First-principles data

* clean Cu(110), ordered monolayer of the thiol C10H5F17S (R-SH → RS* + ½ H2, R = 1H,1H,2H,2H-perfluorodecyl), 2.79 molecules per nm², 1 per cell: rev-vdW-DF2 (remark: this kind of calculation missed its lab check; without the metal adatoms that real thiolates bind; such changes were mostly too negative; a thicker slab binds a little more weakly) work function shift ΔΦ on coating 0.25 eV
* beta-Si3N4 (P63/m), B on Si's site, neutral, 1 unpaired electron: HSE06 B–N distance to the 3 nearest N neighbors 1.58 Å, force constant k of the B–N stretch (3 nearest N atoms) 7.3 eV/Å², d(B–N) for the 4th nearest N atom 1.74 Å, k$_{stretch}$(B–N) for the 4th nearest N -1.7 eV/Å²
* a-Hf$_{0.5}$Zr$_{0.5}$O$_{2}$-coated a-SiO$_{2}$, Si atom (bonded to 3 O at 1.60 to 1.65 Å and 1 Si at 2.58 Å; 1.4 Å from the defect's centre; 3.4 Å into the amorphous SiO2 from the interface) at an O vacancy (charge 0; 3.1 Å into the amorphous SiO2 from the interface) in a stack: r2SCAN ΔSCF on HSE06 geometries (remark: atoms' shifts narrowly missed their lab check; one small model of the interface; the frozen core made Si's shifts 12% too large in test molecules) Si 2p BE shift (reference: mean peak position inside the amorphous SiO$_{2}$, defect absent) -0.45 eV
* monoclinic ZrO$_{2}$ (P2$_{1}$/c, monoclinic), N incorporated on the O sublattice complexed with Si incorporated on the Zr sublattice, charge +2, spin 1/2, on the O site with 3 Zr at a mean 2.09 Å, about C1 symmetry, nucleus: O with 1 Si at 1.71 Å and 2 Zr at 2.16 to 2.21 Å, 2.38 Å from the atom with the most spin: r2SCAN on HSE06 geometries oxygen-17 quadrupole coupling constant (QCC) -3.54 MHz, Voronoi spin population of the atom 0.043 electrons